Compound; System; Method; Remark; Result
gaseous GeF2I2; name: difluorodiiodogermane; ωB97M-V//ωB97X-D3(BJ); -; "weight of I-centered 5p orbitals in the relaxed anion's excess-electron orbital 56 %; weight of Ge-centered 4s orbitals in the relaxed anion's excess-electron orbital 27 %; weight of Ge-centered 4p orbitals in the relaxed anion's excess-electron orbital 8 %; weight of F-centered 2p orbitals in the relaxed anion's excess-electron orbital 6 %; root-mean-square orbital radius r_rms of the excess electron (relaxed anion) 2.7 Å"
amorphous HfO2 surface with an OH density of 6.7 nm⁻²; "tetrakis(dimethylamido)hafnium adsorbed on a full inhibitor layer of aniline (bound by aniline + OH* → C6H6N* + H2O; 4.2 per nm²), less one molecule per cell,, 1.19 nm² periodic slab model"; r2SCAN+rVV10; "not checked against measurements; one patch of a glass that a learned potential made"; molecular adsorption energy (negative if bound) -0.93 eV
reaction Ru(cymene)* + O* → Ru(cyclo[C(C(CH3)2)CHCHC(CH3)CHCH])* + OH* on Ru(10-11); cymene: p-cymene; optB88-vdW//rev-vdW-DF2; "the same calculation in rev-vdW-DF2 missed its lab check; the barrier may be too low, as DFT didn't follow the whole path"; barrier height from the separately adsorbed reactants 1.45 eV
Ge; Sn_i migration, path: the lowest for long-range travel, charge +2; hybrid DFT (HSE06); -; diffusion barrier 1.30 eV